Relaxed structures from a DFT study of interstitial C near the interface of nitrided SiO2 on 4H-SiC(11-20)

They can include metastable forms and reference structures, such as a clean host or a free molecule. Learned potentials proposed many of the starting structures, and made any amorphous part.

A periodic cell (C137H8N24O120Si214, charge -1, net moment 1 μB), relaxed in HSE06:
503
Lattice="10.6618 10.0772 0 -10.6618 10.0772 0 0.2082 1.0451 27.3764" pbc="T T T"
Si -8.024 10.252 0.605
Si 2.651 10.25 0.626
C -7.99 12.233 0.574
C 2.741 12.214 0.587
Si 0.906 2.881 0.683
Si -0.724 5.395 0.682
Si 6.223 7.821 0.733
Si -4.449 7.911 0.707
C -4.326 9.705 0.733
C 6.314 9.697 0.721
Si -2.685 10.459 0.744
Si 8.02 10.5 0.733
Si 0.967 12.963 0.673
Si -0.691 15.469 0.715
Si 4.643 5.276 0.822
Si 0.944 7.849 0.783
Si -4.287 12.924 0.753
Si 6.272 12.946 0.813
Si 4.611 15.391 0.797
Si 0.941 17.926 0.809
N -4.44 4.612 0.922
N 0.865 4.646 0.862
N 4.657 7.036 0.93
N -6.014 7.057 0.921
N -0.639 7.138 0.91
N -9.659 9.61 0.878
N 1.027 9.61 0.873
N 7.853 12.24 0.943
N -4.405 14.698 0.928
N 0.892 14.724 0.882
N -0.642 17.217 0.935
N -2.715 12.223 0.972
C -1.722 4.673 2.137
C -7.035 9.677 2.131
C 3.636 9.661 2.148
Si -5.244 10.337 2.134
Si 0.082 0.242 2.193
C 0.027 2.13 2.171
Si -1.754 2.788 2.205
C 3.593 4.648 2.232
Si -3.489 5.306 2.212
Si 1.826 5.277 2.206
C -3.445 7.175 2.162
C 1.891 7.157 2.226
C 7.225 7.179 2.176
Si -6.994 7.773 2.208
Si -1.678 7.811 2.191
Si 3.665 7.752 2.219
C -1.666 9.703 2.175
C 8.969 9.709 2.162
Si 0.089 10.317 2.192
Si 5.388 10.347 2.218
C -5.298 12.239 2.199
C 0.08 12.208 2.17
Si -7.06 12.829 2.179
Si -1.707 12.847 2.219
Si 3.595 12.833 2.221
C -1.701 14.749 2.156
C 3.597 14.73 2.236
Si -3.47 15.365 2.226
Si 1.836 15.36 2.225
C 1.892 17.239 2.244
Si -1.669 17.883 2.205
C 5.355 12.228 2.269
Si 0.933 2.757 3.732
Si -0.83 5.291 3.728
Si -4.347 7.822 3.725
Si 6.311 7.802 3.744
C -4.375 9.711 3.747
C 6.298 9.695 3.743
Si -7.922 10.303 3.705
Si -2.588 10.324 3.731
Si 2.734 10.3 3.725
Si 8.077 10.333 3.741
C -7.952 12.204 3.718
C 2.712 12.2 3.746
Si -4.382 12.843 3.739
Si 0.94 12.834 3.742
Si -0.821 15.368 3.743
C 0.945 4.649 3.753
C -4.369 4.667 3.772
Si 4.507 5.276 3.77
C -6.131 7.189 3.774
C -0.814 7.187 3.758
C 4.532 7.178 3.779
Si 0.97 7.798 3.759
C -9.71 9.695 3.756
C 0.961 9.69 3.758
C -2.586 12.231 3.774
C 8.065 12.234 3.771
Si 6.277 12.855 3.779
C -4.364 14.742 3.774
C 0.952 14.729 3.769
Si 4.507 15.368 3.77
C -0.814 17.27 3.77
Si 0.975 17.88 3.769
Si 0.071 0.246 5.289
C 0.06 2.139 5.285
Si -1.713 2.769 5.297
C 3.613 4.645 5.296
C -1.713 4.657 5.277
Si -3.488 5.296 5.292
Si 1.838 5.278 5.285
C -3.475 7.187 5.279
C 1.855 7.174 5.293
C 7.189 7.181 5.286
Si -7.027 7.808 5.291
Si -1.702 7.807 5.285
Si 3.632 7.8 5.296
C -7.039 9.695 5.27
C -1.706 9.694 5.285
C 3.628 9.69 5.276
C 8.955 9.696 5.284
Si -5.256 10.322 5.268
Si 0.068 10.32 5.287
Si 5.404 10.322 5.28
C -5.272 12.219 5.28
C 0.06 12.215 5.288
C 5.39 12.216 5.302
Si -7.051 12.831 5.266
Si -1.716 12.841 5.299
Si 3.612 12.836 5.284
C -1.711 14.733 5.286
C 3.616 14.726 5.299
Si -3.486 15.362 5.297
Si 1.841 15.359 5.295
C 1.857 17.255 5.301
Si -1.7 17.884 5.295
Si 0.95 2.762 6.817
C -4.378 4.656 6.83
C 0.95 4.65 6.824
Si -0.822 5.287 6.813
Si 4.506 5.279 6.825
C -6.146 7.18 6.832
C -0.814 7.179 6.823
C 4.516 7.176 6.834
Si -4.37 7.809 6.809
Si 0.96 7.801 6.82
Si 6.291 7.803 6.815
C -9.706 9.691 6.833
C -4.378 9.696 6.82
C 0.957 9.69 6.832
C 6.288 9.691 6.819
Si -7.93 10.322 6.81
Si -2.6 10.324 6.816
Si 2.731 10.321 6.816
Si 8.064 10.326 6.819
C -7.937 12.216 6.818
C -2.608 12.219 6.836
C 2.724 12.215 6.826
C 8.056 12.219 6.834
Si -4.385 12.841 6.814
Si 0.948 12.838 6.82
Si 6.28 12.845 6.826
C -4.379 14.731 6.832
C 0.951 14.727 6.831
Si -0.822 15.362 6.821
Si 4.508 15.362 6.826
C -0.813 17.257 6.829
Si 0.962 17.88 6.824
C -3.481 7.18 8.345
C 7.182 7.178 8.348
Si -1.706 7.802 8.349
Si -5.267 10.325 8.345
Si 5.395 10.325 8.347
C -5.276 12.219 8.35
C 0.059 2.137 8.357
Si -1.717 2.763 8.364
C -1.715 4.651 8.354
C 3.614 4.651 8.36
Si -3.488 5.288 8.355
Si 1.839 5.282 8.353
C 1.85 7.176 8.352
Si -7.037 7.804 8.36
Si 3.624 7.802 8.362
C -7.045 9.694 8.358
C -1.71 9.691 8.358
C 3.619 9.692 8.359
C 8.953 9.691 8.359
Si 0.065 10.32 8.368
C 0.057 12.213 8.36
C 5.387 12.218 8.355
Si -7.051 12.839 8.357
Si -1.72 12.838 8.366
Si 3.611 12.841 8.361
C -1.716 14.728 8.36
C 3.614 14.73 8.361
Si -3.489 15.362 8.358
Si 1.839 15.36 8.358
C 1.851 17.254 8.356
Si -1.705 17.878 8.354
Si 0.066 20.398 8.369
Si 0.939 2.756 9.894
C 0.945 4.646 9.889
C -4.382 4.655 9.891
Si -0.831 5.278 9.887
Si 4.506 5.283 9.889
C -6.142 7.182 9.9
C -0.813 7.173 9.882
C 4.52 7.18 9.901
Si -4.367 7.805 9.875
Si 0.964 7.797 9.882
Si 6.295 7.803 9.878
C -9.708 9.688 9.921
C -4.377 9.693 9.877
C 0.954 9.687 9.919
C 6.286 9.691 9.877
Si -7.932 10.319 9.9
Si -2.601 10.322 9.89
Si 2.729 10.319 9.9
Si 8.062 10.322 9.892
C -7.945 12.215 9.906
C -2.615 12.216 9.906
C 2.716 12.214 9.905
C 8.048 12.215 9.904
Si -4.391 12.843 9.88
Si 0.937 12.833 9.896
Si 6.272 12.844 9.883
C -4.383 14.732 9.894
C 0.944 14.722 9.892
Si -0.831 15.355 9.894
Si 4.506 15.363 9.887
C -0.813 17.25 9.886
Si 0.965 17.875 9.884
C 0.045 2.13 11.429
Si -1.738 2.748 11.449
C -1.734 4.642 11.429
C 3.624 4.659 11.425
Si -3.506 5.288 11.424
Si 1.839 5.27 11.415
C -3.476 7.184 11.404
C 1.858 7.176 11.403
C 7.186 7.184 11.406
Si -7.023 7.802 11.438
Si -1.691 7.802 11.41
Si 3.638 7.8 11.44
C -7.045 9.699 11.447
C -1.717 9.694 11.432
C 3.618 9.697 11.445
C 8.947 9.693 11.434
Si -5.258 10.326 11.403
Si 5.404 10.325 11.403
C -5.277 12.228 11.412
C 0.044 12.207 11.431
C 5.385 12.226 11.413
Si -7.065 12.844 11.446
Si 3.596 12.844 11.441
C -1.734 14.72 11.439
C 3.624 14.736 11.422
Si 1.839 15.347 11.417
Si -3.506 15.365 11.428
C 1.859 17.254 11.405
Si -1.689 17.878 11.414
Si 0.059 10.31 11.467
Si -1.739 12.825 11.452
Si 0.061 20.388 11.468
Si -0.816 5.285 12.932
C -0.766 7.171 12.937
C -4.362 9.695 12.942
C 6.301 9.694 12.941
Si -0.813 15.362 12.944
C -0.763 17.249 12.942
Si 0.892 2.722 12.992
C 0.932 4.625 12.957
Si 4.484 5.29 12.983
C -6.101 7.173 13.004
C 4.561 7.173 13.008
Si -4.336 7.799 12.957
Si 1.001 7.79 12.952
Si 6.327 7.798 12.96
Si -7.952 10.339 12.989
Si -2.586 10.3 12.995
Si 2.708 10.337 12.985
Si 8.078 10.299 12.996
C -7.995 12.223 13.027
C -2.64 12.205 13.029
C 2.667 12.221 13.015
C 8.021 12.203 13.024
Si -4.41 12.849 12.965
Si 0.891 12.796 12.993
Si 6.251 12.845 12.964
C -4.392 14.74 13.006
C 0.934 14.701 12.96
C 6.267 14.737 13
Si 4.484 15.368 12.977
Si 1.003 17.868 12.955
C 0.953 9.678 13.069
C 0.955 19.757 13.073
N 2.017 7.105 14.215
N -5.441 12.221 14.238
N 5.224 12.213 14.241
N 2.021 17.182 14.216
N -0.088 2.008 14.303
N 3.489 4.627 14.293
N -3.332 7.137 14.252
N -1.649 9.577 14.331
N 9.016 9.58 14.335
N -0.086 12.079 14.307
N 3.494 14.701 14.286
N -3.326 17.216 14.253
Si -3.421 5.382 14.443
Si 1.881 5.373 14.385
Si -1.722 7.815 14.409
Si 5.344 10.45 14.354
Si -5.315 10.459 14.353
Si 3.641 12.95 14.437
Si 1.887 15.449 14.385
Si -3.413 15.462 14.447
Si -1.717 17.895 14.414
Si -1.668 2.769 14.51
C -1.666 4.67 14.511
Si -7.071 7.822 14.462
Si 3.587 7.823 14.463
C -7.01 9.688 14.464
C 3.646 9.688 14.46
Si -1.665 12.845 14.518
Si -7.02 12.954 14.454
C -1.658 14.748 14.533
Si -0.064 10.328 14.556
Si -0.062 20.414 14.557
H -7.517 10.044 15.37
H 3.14 10.046 15.365
O -4.332 10.121 15.578
O 6.311 10.067 15.58
O 0.912 5.16 15.699
O -1.018 7.109 15.719
O 0.925 15.24 15.704
O -1.012 17.191 15.725
O -4.205 4.941 15.789
H -2.239 12.353 15.788
H 8.417 12.358 15.782
O -4.198 15.031 15.793
Si -0.689 5.499 15.873
O -6.508 7.322 15.902
O 4.149 7.333 15.906
Si -0.672 15.584 15.897
O -7.517 12.609 15.986
O 3.115 12.602 15.953
O 0.42 9.905 16.086
O 0.43 20.014 16.09
O 4.149 4.683 17.1
O 4.131 14.745 17.094
Si -4.303 10.013 17.157
Si 6.35 9.981 17.162
Si -4.934 15.133 17.206
Si 5.712 15.115 17.2
O -1.165 5.032 17.343
Si -6.05 7.588 17.424
Si 4.591 7.582 17.435
Si -7.338 13.408 17.402
Si 3.303 13.388 17.37
O -1.097 15.15 17.396
O -5.559 9.113 17.61
O 5.082 9.109 17.644
O -2.937 9.323 17.595
O 7.715 9.292 17.611
Si 0.496 9.937 17.722
O 6.39 11.469 17.734
Si 0.524 20.065 17.726
O -4.855 6.548 17.752
O 5.809 6.566 17.757
O -4.286 11.484 17.77
O 1.894 3.594 18.076
O 1.879 13.63 18.061
O 0.436 1.447 18.175
O 0.412 11.478 18.165
O 6.366 14.049 18.214
O -4.264 14.077 18.218
O 1.885 9.334 18.284
O -8.732 9.407 18.272
O 4.183 12.545 18.44
O 3.384 7.275 18.462
O -6.454 12.601 18.503
O 3.417 17.41 18.476
O -0.641 9.129 18.558
O -0.62 19.261 18.557
Si 5.783 12.614 18.664
Si -4.846 12.653 18.702
Si -0.876 5.013 18.926
Si 0.935 2.705 19.033
Si -2.186 9.272 19.015
Si 8.495 9.276 19.017
Si 0.943 12.723 19.021
Si -0.778 15.092 18.977
O 0.332 6.04 19.269
O 0.45 16.092 19.335
O -0.396 3.544 19.392
Si 2.663 8.405 19.361
Si -7.926 8.505 19.353
O -0.353 13.597 19.416
O -2.156 5.496 19.796
O -2.839 8.032 19.812
O -2.756 18.088 19.822
O -2.418 10.592 19.929
O 8.207 10.584 19.941
O -2.038 15.562 19.884
O 3.839 9.211 20.103
O -6.739 9.319 20.078
O -4.349 12.433 20.204
O 6.207 12.357 20.179
O 1.807 12.266 20.303
O -8.887 12.378 20.346
O 1.712 7.788 20.523
O 1.779 17.977 20.508
Si 0.547 6.702 20.732
Si -2.343 6.814 20.739
Si 0.673 16.841 20.757
Si -2.22 16.914 20.776
Si 7.094 11.234 20.93
Si -3.457 11.306 20.95
O -0.871 7.313 21.239
O -0.753 17.438 21.246
O 6.071 10.06 21.381
O -4.526 10.183 21.442
Si 4.494 9.703 21.484
Si -6.115 9.843 21.472
O 0.843 5.553 21.845
O 3.715 11.064 21.83
O -6.888 11.222 21.758
Si 2.351 11.907 21.767
Si -8.283 12.009 21.787
O 1.074 15.785 21.917
O -3.339 6.537 21.97
O -3.188 16.656 22.031
O 7.834 12.005 22.136
O -2.58 12.06 22.081
O -1.474 4.266 22.411
O -9.414 11.09 22.509
O 1.174 11.062 22.499
O 4.295 8.537 22.581
O -6.394 8.701 22.575
O 2.703 13.221 22.648
O -0.949 14.213 22.637
O -7.961 13.308 22.712
Si -0.163 5.019 23.01
Si -2.277 13.337 23.038
Si 8.026 13.357 23.005
O -3.608 14.272 23.004
O 6.67 14.254 22.999
Si 0.216 15.233 23.18
Si -3.964 5.78 23.281
Si -3.783 15.854 23.323
O -5.462 6.37 23.548
O 5.345 6.287 23.591
O 0.535 3.915 23.914
Si -5.77 7.947 23.86
Si 4.968 7.859 23.881
O -0.507 6.231 23.998
O -0.432 16.442 24.003
O -4.304 8.541 24.09
O 6.418 8.521 24.072
Si -9.606 10.845 24.099
Si 1.081 10.827 24.098
Si 2.021 3.406 24.173
Si 2.359 13.46 24.212
O 1.236 14.6 24.245
O 10.152 10.862 24.423
O 2.016 9.594 24.511
O -0.44 10.637 24.52
O -1.946 12.798 24.528
O 8.459 12.899 24.501
O -3.025 5.936 24.606
O -8.848 9.518 24.56
O -2.919 16.078 24.677
O 1.694 12.129 24.835
O -8.832 12.044 24.874
O -1.807 8.19 24.986
O -3.027 10.49 24.955
O 7.582 10.524 24.985
Si -1.618 6.597 25.102
O -6.703 8.239 25.148
O 3.628 13.831 25.117
Si -1.518 16.753 25.137
O -1.74 18.351 25.052
O 2.742 4.381 25.204
O 4.054 8.206 25.182
Si -3.23 8.922 25.21
Si 7.463 8.942 25.204
Si -1.701 11.353 25.219
Si 8.866 11.48 25.161
Si -7.862 9.165 25.798
Si 2.896 9.171 25.798
H -3.735 13.062 25.803
O -5.736 13.352 25.873
C -4.521 13.404 26.457
Si -6.987 14.199 26.497
O -1.168 6.122 26.587
O -3.703 8.395 26.649
O 6.947 8.432 26.639
O -7.325 10.475 26.625
O 3.422 10.489 26.647
O -1.092 16.225 26.602
O 9.131 11.472 26.75
Si 4.062 14.084 26.651
H 0.359 3.614 26.831
O 1.896 8.388 26.798
O -1.49 11.383 26.802
H 0.432 13.698 26.815
O 1.866 18.424 26.832
O 4.192 5.612 26.89
O 5.61 13.559 26.86
O 4.133 15.707 26.872
H 5.976 11.083 27.21

A periodic cell (C137H8N24O120Si214, charge -2), relaxed in HSE06:
503
Lattice="10.6618 10.0772 0 -10.6618 10.0772 0 0.2082 1.0451 27.3764" pbc="T T T"
Si 0.972 2.876 0.644
Si -8.018 10.297 0.594
Si 2.645 10.252 0.629
C -7.965 12.227 0.557
C 2.738 12.215 0.592
Si -0.706 5.389 0.688
Si 6.218 7.826 0.737
Si -4.448 7.906 0.716
C -4.319 9.692 0.748
C 6.317 9.701 0.724
Si 8.024 10.497 0.735
Si -4.326 12.91 0.716
Si 0.962 12.963 0.676
Si -0.696 15.47 0.706
Si 4.618 5.292 0.808
Si 0.943 7.848 0.793
Si -2.688 10.459 0.75
Si 6.275 12.942 0.815
Si 4.612 15.389 0.801
Si 0.947 17.933 0.808
N -4.439 4.608 0.925
N 0.872 4.649 0.867
N -6.013 7.051 0.928
N -0.638 7.137 0.92
N 4.657 7.057 0.945
N -9.654 9.609 0.874
N 1.024 9.611 0.881
N 7.855 12.238 0.94
N -4.422 14.692 0.901
N 0.889 14.724 0.88
N -0.637 17.217 0.933
N -2.73 12.22 0.966
C -1.72 4.671 2.137
C -7.032 9.67 2.128
Si -5.245 10.336 2.139
Si -7.063 12.81 2.135
C -1.707 14.746 2.146
Si 0.09 0.25 2.181
C 0.035 2.136 2.153
Si -1.738 2.785 2.196
C 3.6 4.644 2.24
Si -3.484 5.301 2.214
Si 1.837 5.27 2.2
C -3.443 7.169 2.169
C 1.893 7.157 2.233
C 7.226 7.173 2.172
Si -6.994 7.777 2.209
Si -1.677 7.808 2.194
Si 3.665 7.755 2.226
C -1.665 9.701 2.181
C 3.634 9.665 2.151
C 8.973 9.708 2.162
Si 0.086 10.317 2.196
Si 5.388 10.347 2.218
C -5.288 12.228 2.211
C 0.075 12.208 2.172
Si -1.721 12.844 2.209
Si 3.595 12.832 2.223
C 3.596 14.727 2.237
Si -3.485 15.352 2.201
Si 1.834 15.361 2.222
C 1.893 17.237 2.245
Si -1.668 17.881 2.2
C 5.355 12.228 2.271
Si 0.94 2.752 3.715
Si -0.825 5.287 3.725
Si -4.347 7.819 3.727
Si 6.312 7.796 3.739
C 6.3 9.692 3.743
Si -7.918 10.307 3.695
Si -2.589 10.323 3.732
Si 2.734 10.3 3.725
Si 8.08 10.332 3.736
C -7.946 12.204 3.717
C 2.71 12.2 3.749
Si -4.386 12.834 3.732
Si 0.937 12.833 3.741
Si -0.827 15.365 3.734
C 0.948 4.648 3.754
C -4.369 4.664 3.774
Si 4.505 5.267 3.764
C -6.13 7.185 3.777
C -0.813 7.184 3.763
C 4.533 7.175 3.785
Si 0.972 7.795 3.76
C -9.708 9.695 3.752
C -4.372 9.704 3.754
C 0.961 9.688 3.763
C -2.585 12.228 3.776
C 8.067 12.232 3.767
Si 6.281 12.853 3.777
C -4.365 14.737 3.767
C 0.949 14.727 3.767
Si 4.508 15.366 3.769
C -0.814 17.268 3.768
Si 0.975 17.882 3.764
Si 0.075 0.246 5.281
C 0.062 2.138 5.28
Si -1.709 2.766 5.29
C 3.615 4.642 5.299
C -1.712 4.654 5.278
Si -3.486 5.293 5.291
Si 1.84 5.273 5.281
C -3.474 7.183 5.284
C 1.857 7.172 5.297
C 7.19 7.179 5.286
Si -7.027 7.808 5.288
Si -1.701 7.805 5.285
Si 3.633 7.797 5.296
C -7.039 9.693 5.27
C -1.705 9.691 5.288
C 3.629 9.688 5.278
C 8.957 9.694 5.283
Si -5.256 10.321 5.268
Si 0.069 10.318 5.288
Si 5.406 10.319 5.278
C -5.271 12.216 5.285
C 0.06 12.213 5.29
C 5.39 12.214 5.303
Si -7.051 12.827 5.257
Si -1.717 12.839 5.296
Si 3.613 12.834 5.283
C -1.711 14.731 5.284
C 3.616 14.724 5.3
Si -3.488 15.358 5.287
Si 1.84 15.358 5.291
C 1.857 17.253 5.301
Si -1.7 17.882 5.29
Si 0.952 2.759 6.81
C 0.951 4.648 6.825
C -4.378 4.654 6.831
Si -0.821 5.284 6.811
Si 4.506 5.276 6.822
C -6.145 7.178 6.833
C -0.813 7.176 6.826
C 4.517 7.174 6.837
Si -4.37 7.807 6.808
Si 0.962 7.798 6.819
Si 6.292 7.8 6.812
C -9.705 9.69 6.832
C -4.377 9.693 6.824
C 0.958 9.688 6.835
C 6.29 9.689 6.819
Si -7.929 10.321 6.805
Si -2.6 10.322 6.815
Si 2.732 10.319 6.815
Si 8.066 10.324 6.815
C -7.936 12.214 6.819
C -2.607 12.217 6.838
C 2.724 12.213 6.827
C 8.057 12.217 6.832
Si -4.386 12.839 6.811
Si 0.948 12.837 6.819
Si 6.281 12.843 6.824
C -4.378 14.729 6.83
C 0.951 14.726 6.83
Si -0.822 15.36 6.816
Si 4.508 15.361 6.824
C -0.813 17.255 6.828
Si 0.963 17.879 6.821
C -3.48 7.178 8.347
C 7.183 7.176 8.348
Si -1.705 7.8 8.348
Si -5.267 10.324 8.344
Si 5.396 10.322 8.344
C 0.06 2.135 8.356
Si -1.716 2.761 8.361
C -1.714 4.649 8.355
C 3.615 4.65 8.362
Si -3.488 5.286 8.354
Si 1.839 5.279 8.351
C 1.851 7.174 8.354
Si -7.036 7.803 8.358
Si 3.625 7.8 8.361
C -7.044 9.692 8.358
C -1.709 9.689 8.36
C 3.62 9.69 8.361
C 8.954 9.689 8.358
Si 0.065 10.318 8.367
C -5.275 12.217 8.352
C 0.058 12.212 8.361
C 5.388 12.216 8.356
Si -7.051 12.837 8.354
Si -1.72 12.836 8.364
Si 3.612 12.839 8.36
C -1.715 14.726 8.359
C 3.615 14.728 8.362
Si -3.489 15.36 8.353
Si 1.839 15.358 8.355
C 1.851 17.253 8.356
Si -1.705 17.877 8.351
Si 0.068 20.397 8.364
Si 0.939 2.755 9.892
C 0.946 4.644 9.89
C -4.382 4.653 9.892
Si -0.83 5.276 9.886
Si 4.506 5.281 9.887
C -6.142 7.18 9.9
C -0.812 7.172 9.883
C 4.521 7.179 9.902
Si -4.366 7.804 9.874
Si 0.965 7.795 9.881
Si 6.296 7.801 9.875
C -9.707 9.686 9.92
C -4.377 9.691 9.879
C 0.955 9.685 9.921
C 6.287 9.69 9.877
Si -7.931 10.318 9.897
Si -2.6 10.32 9.89
Si 2.73 10.317 9.899
Si 8.063 10.32 9.889
C -7.944 12.214 9.907
C -2.615 12.214 9.908
C 2.717 12.213 9.907
C 8.049 12.214 9.904
Si -4.391 12.841 9.879
Si 0.938 12.832 9.895
Si 6.273 12.842 9.882
C -4.382 14.73 9.894
C 0.945 14.721 9.893
Si -0.831 15.353 9.891
Si 4.506 15.361 9.886
C -0.812 17.249 9.885
Si 0.965 17.874 9.882
C 0.046 2.129 11.43
Si -1.737 2.746 11.447
C -1.733 4.641 11.432
C 3.624 4.657 11.426
Si -3.505 5.287 11.424
Si 1.839 5.268 11.414
C -3.476 7.183 11.405
C 1.859 7.175 11.404
C 7.187 7.183 11.406
Si -7.023 7.8 11.437
Si -1.69 7.8 11.41
Si 3.639 7.798 11.439
C -7.044 9.697 11.447
C -1.716 9.692 11.433
C 3.618 9.696 11.447
C 8.947 9.692 11.432
Si -5.257 10.325 11.402
Si 5.405 10.324 11.401
C -5.276 12.226 11.414
C 0.045 12.206 11.432
C 5.385 12.225 11.413
Si -7.065 12.842 11.445
Si 3.597 12.843 11.441
C -1.733 14.718 11.439
C 3.624 14.735 11.423
Si 1.839 15.345 11.416
Si -3.505 15.363 11.426
C 1.859 17.253 11.405
Si -1.689 17.877 11.412
Si 0.06 10.309 11.466
Si -1.739 12.824 11.451
Si 0.062 20.386 11.465
Si -0.815 5.284 12.934
C -0.765 7.17 12.938
C -4.362 9.694 12.943
C 6.301 9.693 12.941
Si -0.814 15.361 12.944
C -0.764 17.248 12.941
Si 0.892 2.719 12.992
C 0.932 4.624 12.958
Si 4.484 5.289 12.982
C -6.1 7.172 13.004
C 4.562 7.172 13.008
Si -4.335 7.798 12.956
Si 1.002 7.788 12.953
Si 6.328 7.796 12.958
Si -7.951 10.338 12.988
Si -2.585 10.299 12.995
Si 2.709 10.336 12.986
Si 8.078 10.298 12.994
C -7.994 12.222 13.028
C -2.64 12.204 13.03
C 2.668 12.22 13.019
C 8.021 12.203 13.025
Si -4.41 12.848 12.964
Si 0.892 12.796 12.993
Si 6.252 12.845 12.964
C -4.392 14.738 13.006
C 0.933 14.7 12.961
C 6.268 14.736 13.002
Si 4.484 15.367 12.978
Si 1.003 17.867 12.953
C 0.954 9.677 13.071
C 0.956 19.755 13.071
N 2.018 7.104 14.216
N -5.439 12.219 14.239
N 5.224 12.213 14.242
N 2.02 17.181 14.216
N -0.087 2.004 14.305
N 3.49 4.625 14.294
N -3.33 7.137 14.252
N -1.648 9.576 14.332
N 9.016 9.579 14.332
N -0.086 12.079 14.307
N 3.492 14.701 14.288
N -3.327 17.215 14.253
Si -3.42 5.382 14.444
Si 1.882 5.371 14.385
Si -1.72 7.814 14.409
Si -5.313 10.458 14.354
Si 5.347 10.45 14.354
Si 3.642 12.95 14.44
Si 1.884 15.449 14.386
Si -3.416 15.461 14.448
Si -1.718 17.894 14.412
Si -1.667 2.767 14.511
C -1.665 4.669 14.517
Si -7.071 7.822 14.46
Si 3.588 7.822 14.463
C -7.009 9.687 14.464
C 3.649 9.687 14.461
Si -1.665 12.845 14.518
Si -7.019 12.952 14.455
C -1.659 14.748 14.533
Si -0.064 10.329 14.556
Si -0.061 20.409 14.554
H -7.517 10.042 15.369
H 3.142 10.044 15.366
O -4.331 10.119 15.581
O 6.319 10.077 15.579
O 0.915 5.16 15.701
O -1.016 7.11 15.72
O 0.921 15.242 15.706
O -1.013 17.193 15.723
O -4.208 4.95 15.789
H -2.238 12.352 15.789
H 8.418 12.356 15.782
O -4.202 15.03 15.793
Si -0.685 5.501 15.88
O -6.507 7.322 15.899
O 4.151 7.329 15.904
Si -0.678 15.586 15.9
O -7.512 12.606 15.988
O 3.122 12.602 15.96
O 0.419 9.91 16.087
O 0.43 19.995 16.083
O 4.147 4.681 17.107
O 4.129 14.751 17.095
Si -4.306 10.014 17.161
Si 6.353 9.989 17.162
Si -4.936 15.131 17.209
Si 5.71 15.124 17.2
O -1.148 5.045 17.358
Si -6.059 7.593 17.423
Si 4.595 7.585 17.432
Si -7.336 13.402 17.407
Si 3.304 13.393 17.378
O -1.113 15.161 17.398
O -5.568 9.119 17.607
O 5.084 9.112 17.631
O -2.944 9.321 17.606
O 7.715 9.301 17.615
Si 0.496 9.948 17.724
O 6.382 11.476 17.736
Si 0.514 20.057 17.72
O -4.862 6.556 17.755
O 5.809 6.566 17.756
O -4.285 11.487 17.769
O 0.407 1.447 18.14
O 1.893 3.577 18.078
O 1.876 13.637 18.059
O 0.408 11.489 18.162
O -4.264 14.076 18.219
O 6.37 14.059 18.21
O 1.887 9.347 18.28
O -8.739 9.416 18.28
O 3.389 7.289 18.462
O -6.45 12.599 18.508
O 4.186 12.562 18.455
O 3.4 17.412 18.463
O -0.642 9.14 18.557
O -0.624 19.251 18.556
Si 5.789 12.626 18.669
Si -4.842 12.652 18.709
Si -0.854 5.014 18.942
Si 0.926 2.682 19.022
Si -2.186 9.276 19.024
Si 8.491 9.274 19.025
Si 0.932 12.738 19.02
Si -0.8 15.106 18.982
O 0.364 6.028 19.29
O 0.432 16.103 19.333
O -0.392 3.536 19.394
Si 2.675 8.427 19.359
Si -7.937 8.501 19.355
O -0.369 13.608 19.405
O -2.13 5.497 19.815
O -2.826 8.028 19.818
O -2.771 18.093 19.827
O -2.42 10.592 19.94
O 8.216 10.59 19.94
O -2.055 15.573 19.895
O 3.853 9.244 20.084
O -6.738 9.299 20.077
O -4.346 12.43 20.208
O 6.234 12.382 20.18
O -8.904 12.305 20.319
O 1.789 12.29 20.306
O 1.73 7.808 20.521
O 1.768 17.972 20.508
Si 0.577 6.71 20.746
Si -2.316 6.822 20.751
Si 0.651 16.845 20.761
Si -2.246 16.922 20.8
Si 7.115 11.255 20.934
Si -3.461 11.305 20.968
O -0.843 7.331 21.232
O -0.77 17.453 21.245
O 6.075 10.097 21.383
O -4.535 10.179 21.442
Si 4.496 9.742 21.473
Si -6.12 9.822 21.476
O 3.714 11.105 21.802
O -6.913 11.186 21.766
Si 2.338 11.929 21.77
Si -8.323 11.955 21.778
O 0.887 5.585 21.873
O 1.044 15.779 21.913
O -3.303 6.547 21.987
O -2.589 12.049 22.105
O 7.877 12.024 22.128
O -3.207 16.677 22.053
O -1.377 4.249 22.454
O -9.449 11.018 22.482
O 1.17 11.073 22.497
O 4.273 8.587 22.567
O -6.384 8.671 22.57
O 2.687 13.239 22.654
O -8.032 13.263 22.68
O -0.946 14.18 22.669
O -3.616 14.295 22.91
Si 8.09 13.363 23.016
O 6.737 14.264 23
Si -0.094 5.055 23.063
Si -2.314 13.348 23.053
Si 0.197 15.231 23.189
Si -3.93 5.788 23.296
Si -3.836 15.842 23.338
O 5.304 6.331 23.536
O -5.438 6.358 23.555
Si -5.76 7.935 23.867
Si 4.941 7.888 23.863
O 0.636 4.045 24.04
O -0.51 6.298 23.982
O -0.456 16.445 23.995
O -4.294 8.535 24.089
O 6.388 8.55 24.074
Si -9.63 10.796 24.079
Si 1.031 10.857 24.098
Si 2.078 3.375 24.202
Si 2.346 13.477 24.22
O 1.242 14.635 24.254
O 10.128 10.809 24.409
O 1.938 9.614 24.535
O -0.507 10.717 24.477
O 8.497 12.889 24.512
O -3.006 5.956 24.625
O -8.852 9.483 24.553
O -2.051 12.845 24.566
O -2.941 16.08 24.668
O -8.878 12.002 24.84
O 1.661 12.153 24.834
O -1.803 8.226 25.008
O -3.077 10.507 24.982
O 7.566 10.533 24.998
O -1.766 18.352 25.044
Si -1.602 6.633 25.113
O -6.694 8.239 25.15
O 3.622 13.827 25.123
Si -1.547 16.753 25.128
O 2.958 4.214 25.188
O 4.017 8.246 25.151
Si -3.24 8.934 25.225
Si 7.44 8.947 25.205
Si -1.764 11.399 25.227
Si 8.871 11.459 25.169
O -5.162 14.273 25.398
Si -7.859 9.168 25.8
Si 2.861 9.188 25.792
H -4.9 12.358 26.365
Si -6.569 14.262 26.366
O -1.151 6.137 26.587
O 6.934 8.436 26.64
O -7.325 10.483 26.613
O 3.402 10.504 26.639
C -4.962 13.426 26.569
O -1.098 16.232 26.593
O -3.716 8.384 26.653
Si 4.06 14.082 26.656
H 0.373 3.634 26.818
O 1.886 8.394 26.804
O -1.499 11.38 26.803
O 9.141 11.453 26.756
H 0.43 13.694 26.818
O 1.878 18.421 26.838
O 4.068 5.753 26.9
O 5.608 13.557 26.862
O 4.134 15.706 26.875
H 5.979 11.085 27.212
